formula	space group	system	functional	remark	result
TiSi	-	(010) film, about 8 Å thick, with Ta for the outermost Ti	WC	-	near-Fermi-level density of states (DOS, window half-width ≈ 0.2 eV) 0.665 states/eV per atom
(110) Ir surface	-	6.8-Å-thick slab	GGA-PBE	-	near-Fermi-level density of states (DOS, window half-width ≈ 0.2 eV) 1.570 states/eV per atom
TaSSe	P63mc, No. 186	2D sheet, 2-layer stack	optB86b-vdW	-	near-Fermi-level density of states (DOS, window half-width ≈ 0.2 eV) 0.780 states/eV per atom
TaHfSe4	P2/m, No. 10	2D sheet, 2-layer stack	LDA	-	near-Fermi-level density of states (DOS, window half-width ≈ 0.2 eV) 0.372 states/eV per atom
(010) Zr4CN surface	Cmmm, No. 65	15.3-Å-thick slab	PW91	-	near-Fermi-level density of states (DOS, window half-width ≈ 0.2 eV) 0.683 states/eV per atom
HfTaNbC3	I4mm	(110) surface, 6.8 Å film	GGA-PBE	-	near-Fermi-level density of states (DOS, window half-width ≈ 0.2 eV) 0.231 states/eV per atom
ReFe3	-	(0001) film, about 10 Å thick ({0001} on the underlying hexagonal axes), with Ir for the outermost Fe	GGA-PBEsol	doubtful	near-Fermi-level density of states (DOS, window half-width ≈ 0.2 eV) 0.873 states/eV per atom
Heusler MnNi2Ge	Fm-3m, No. 225	-	LDA	-	near-Fermi-level density of states (DOS, window half-width ≈ 0.2 eV) 0.636 states/eV per atom; average vF 4.163 10⁵ m/s; spin polarization near EF -24.01 %; maximum spin magnetic moment on a single atom 3.583 Bohr magnetons